Computed values

| Crystal | Space group | Case | Theory | Remark | Heat of formation [eV atom⁻¹] |
|---|---|---|---|---|---|
| Lu2Au2SnGe | P3m1, trigonal | superlattice with a 2 + 2 repeat | rev-vdW-DF2 | - | -0.74 |
| Sc2AlN3 | Immm | - | DFT (PBEsol) | doubtful: it includes the strain energy of another functional's geometry | -1.73 |